DFT results

Calculations on BaRhO3 (barium rhodate) (P6_3/mmc, no. 194) with MS-B86bl yield a calculated band gap of 0.0 eV.
With DFT-HSE06, we obtain for MgCdZn4Te6 (Cm, no. 8) a calculated band gap of 2.2 eV.
Calculations on Fr4Mg2Se3S (Cm, no. 8) with DFT-HSE06 yield a calculated band gap of 2.8 eV.
With PBEsol+D3(BJ), we obtain for GeBr4 (germanium(IV) bromide) (C2/c, no. 15) (under 8 GPa) a calculated band gap of 2.4 eV.